Calculated properties

With LDA, we obtain for Co on the Fe site (Co_Fe) in marcasite FeS2 (Pnnm) (1 in 8) (remark: doubtful) a total spin moment ms of the cell of 0.183 Bohr magnetons and a largest atomic spin magnetic moment of 0.085 Bohr magnetons.
With r²SCANh, we obtain for the neutral Ba vacancy (V_Ba) in tetragonal BaTiO3 (P4mm) (40-atom cell) (remark: doubtful) a total spin moment ms of the cell of 2 Bohr magnetons.
With vdW-DF-cx, we obtain for neutral H in an interstitial position (H_i) in rhombohedral graphite (C) (under -0.75% of biaxial strain in the (0001) plane, 32-atom cell) (remark: doubtful) a total spin moment ms of the cell of 0.395 Bohr magnetons and a largest atomic spin magnetic moment of 0.047 Bohr magnetons.
With PBEsol, we obtain for Ga on the Si site (Ga_Si) in olivine-type Mn2SiS4 (1 in 4) (remark: not the ground state; doubtful: the moment doesn't fit the electron count, so bands are partly filled on this k-mesh) a total spin moment ms of the cell of 38.81 Bohr magnetons and a largest atomic spin magnetic moment of 4.293 Bohr magnetons.
With PBE+D3(BJ), we obtain for Fe on the Mo site (Fe_Mo) (site 3 of 3) in WMo3S8 (Pmm2) (1 in 6) a total spin moment ms of the cell of 2.003 Bohr magnetons and a largest atomic spin magnetic moment of 1.758 Bohr magnetons.
With r²SCAN, we obtain for In on the Pb site (In_Pb) (site 2 of 2) in Pb4CdSnTe6 (P-3m1) (1 in 12) (remark: doubtful) a total spin moment ms of the cell of 0.463 Bohr magnetons and a largest atomic spin magnetic moment of 0.083 Bohr magnetons.
Calculations on the neutral In vacancy (V_In) (site 1 of 3) in In3GaAl2N6 (Cm) (36-atom cell) with PBE yield a total spin moment ms of the cell of 3.001 Bohr magnetons and a largest atomic spin magnetic moment of 0.436 Bohr magnetons.
Calculations on Au substituting for Mg in MgAl2S2Se2 (R-3m) (under -2.4% of biaxial strain in the (0001) plane (on the ordered crystal's own axes), 1 in 4) with r²SCAN+rVV10 (remark: doubtful: the moment doesn't fit the electron count, so bands are partly filled on this k-mesh) yield a total spin moment ms of the cell of 0.778 Bohr magnetons and a largest atomic spin magnetic moment of 0.240 Bohr magnetons.
Calculations on a neutral Mn-on-Bi antisite (6-fold site) in MnBi2Se4 (P-1) (28-atom cell) with r²SCAN (remark: not the ground state) yield a total spin moment ms of the cell of 24 Bohr magnetons and a largest atomic spin magnetic moment of 4.286 Bohr magnetons.
With PBEsol, we obtain for Ge on the B site (Ge_B) in BPS4 (I-4) (1 in 5) a total spin moment ms of the cell of 1 Bohr magnetons and a largest atomic spin magnetic moment of 0.156 Bohr magnetons.
Calculations on the neutral Ge vacancy (V_Ge) (site 2 of 2) in SnGe2SiO8 (P2) (24-atom cell) with PBEsol yield a total spin moment ms of the cell of 4.001 Bohr magnetons and a largest atomic spin magnetic moment of 0.456 Bohr magnetons.
Calculations on As on the Se site (As_Se) (site 3 of 5) in W4S3Se5 (P3m1) (1 in 15) with r²SCAN+D3(BJ) (remark: doubtful) yield a total spin moment ms of the cell of 0.242 Bohr magnetons and a largest atomic spin magnetic moment of 0.037 Bohr magnetons.
Calculations on Se on the I site (Se_I) (next to 6 Na) in KNa3I4 (Pm-3m) (1 in 16) with r²SCAN yield a total spin moment ms of the cell of 0.999 Bohr magnetons and a largest atomic spin magnetic moment of 0.449 Bohr magnetons.
Calculations on Li on the Mg site (Li_Mg) (site 2 of 2) in Mg4GeSnO8 (P3m1) (1 in 8) with LDA yield a total spin moment ms of the cell of 0.999 Bohr magnetons and a largest atomic spin magnetic moment of 0.190 Bohr magnetons.
With r²SCAN, we obtain for Mg on the Ni site (Mg_Ni) in K2NiF4 (I4/mmm) (1 in 4) a total spin moment ms of the cell of 2 Bohr magnetons and a largest atomic spin magnetic moment of 1.744 Bohr magnetons.
Calculations on a neutral S-on-W antisite (S_W) in WMoS4 (R3m) (24-atom cell) with PBE (remark: doubtful) yield a total spin moment ms of the cell of 0.331 Bohr magnetons and a largest atomic spin magnetic moment of 0.068 Bohr magnetons.
Calculations on a neutral H vacancy (site 1 of 2) in CuH2AsO4 (Pna21) (32-atom cell) with PBE yield a total spin moment ms of the cell of 1 Bohr magnetons and a largest atomic spin magnetic moment of 0.257 Bohr magnetons.
With PBEsol, we obtain for neutral Li in an interstitial position (Li_i) in SiO2 (P6322) (36-atom cell) (remark: doubtful) a total spin moment ms of the cell of 0.272 Bohr magnetons and a largest atomic spin magnetic moment of 0.016 Bohr magnetons.
With PBEsol, we obtain for S substituting for Cl in a sheet of CdCl2 (1 in 24) a total spin moment ms of the cell of 1 Bohr magnetons and a largest atomic spin magnetic moment of 0.517 Bohr magnetons.
With PBEsol, we obtain for Sb on the Ti site (Sb_Ti) in cubic SrTiO3 (Pm-3m) (1 in 7) (remark: doubtful) a total spin moment ms of the cell of 0.356 Bohr magnetons and a largest atomic spin magnetic moment of 0.055 Bohr magnetons.
Calculations on In on the Sn site (In_Sn) (site 1 of 4) in Sn4Ge2SeTe5 (P3m1) (1 in 12) with PBE (remark: doubtful) yield a total spin moment ms of the cell of 0.312 Bohr magnetons and a largest atomic spin magnetic moment of 0.035 Bohr magnetons.
Calculations on Al substituting for Ge in alpha-cristobalite GeO2 (P41212) (1 in 8) with PBE+D3 yield a total spin moment ms of the cell of 1 Bohr magnetons and a largest atomic spin magnetic moment of 0.121 Bohr magnetons.
Calculations on the neutral Al vacancy (V_Al) in In3AlP3As (R3m) (32-atom cell) with PBE (remark: doubtful: the moment doesn't fit the electron count, so bands are partly filled on this k-mesh) yield a total spin moment ms of the cell of 1.889 Bohr magnetons and a largest atomic spin magnetic moment of 0.141 Bohr magnetons.
With PBE+D3, we obtain for the neutral Cd vacancy (V_Cd) in fluorite CdF2 (Fm-3m) (24-atom cell) a total spin moment ms of the cell of 2 Bohr magnetons and a largest atomic spin magnetic moment of 0.116 Bohr magnetons.
With PBE, we obtain for the neutral Si vacancy (V_Si) (site 1 of 2) in GeSi3O8 (P2/m) (48-atom cell) (remark: doubtful: the moment doesn't fit the electron count, so bands are partly filled on this k-mesh) a total spin moment ms of the cell of 3.291 Bohr magnetons and a largest atomic spin magnetic moment of 0.361 Bohr magnetons.
Calculations on C on the N site (C_N) (site 2 of 4) in Mg2GeSiN4 (Pc) (1 in 16) with LDA yield a total spin moment ms of the cell of 1 Bohr magnetons and a largest atomic spin magnetic moment of 0.313 Bohr magnetons.
Calculations on the neutral Na vacancy (V_Na) in alpha-NaAlO2 (R-3m) (under +1.2% of biaxial strain in the (0001) plane (on the ordered crystal's own axes), 28-atom cell) with PBE yield a total spin moment ms of the cell of 1 Bohr magnetons and a largest atomic spin magnetic moment of 0.064 Bohr magnetons.
Calculations on V substituting for S in SrSO3 (P21/m) (1 in 6) with r²SCAN yield a total spin moment ms of the cell of 1 Bohr magnetons and a largest atomic spin magnetic moment of 0.543 Bohr magnetons.
With r²SCAN, we obtain for In substituting for Sn in SrSnO3 (R-3) (1 in 6) a total spin moment ms of the cell of 1 Bohr magnetons and a largest atomic spin magnetic moment of 0.149 Bohr magnetons.
Calculations on F on the O site (F_O) in rutile (TiO2) (1 in 16) with HSEsol (remark: doubtful) yield a total spin moment ms of the cell of 1 Bohr magnetons.
With PBE, we obtain for Bi on the Sb site (Bi_Sb) in schafarzikite-type NiSb2O4 (1 in 8) (remark: not the ground state) a total spin moment ms of the cell of 8 Bohr magnetons and a largest atomic spin magnetic moment of 1.562 Bohr magnetons.
With HSEsol, we obtain for N on the O site (N_O) (site 1 of 4) in Mg4CdCuO6 (P2/m) (16.7% N) (remark: doubtful) a total spin moment ms of the cell of 2 Bohr magnetons.